* monoclinic HfO2 (space group C2/m, #12): HSE06@PBE calculated bandgap 6.80 eV; vs experiment: HfO2 (phase not stated): band gap 5.8 eV
* monoclinic Mo4SSe4Te3 (space group Pm, #6): HSEsol calculated bandgap 1.10 eV
* hexagonal La2SSe2 (space group P-6m2, #187): HSE06@PBE calculated bandgap 1.99 eV
* orthorhombic SiSe2, (100) plane strained biaxially by -0.5%: HSE06@PBE calculated bandgap 2.59 eV; vs experiment: unstrained SiSe2 (phase not stated): band gap 2.4 eV
* cubic ordered AlSb0.25As0.75 (space group P-43m, #215): r2SCANh calculated bandgap 1.57 eV
* hexagonal B6N5P (space group P-62m, #189): GFN1-xTB (tight binding) calculated bandgap 1.11 eV
* Ti3NbB4 (space group Pm): r2SCAN calculated bandgap 0.00 eV
* trigonal SnVSe4 (space group P-3m1, #164), [1-100]–[0001] shear strain: +2.4%: PBE+D3(BJ) calculated bandgap 0.00 eV